DFT results

Q: What does HSE06 give for the monoclinic MgPb₆S₇(001) surface [C2/m] (9.1 Å thick layer)?
A: The surface energy is 0.17 J/m².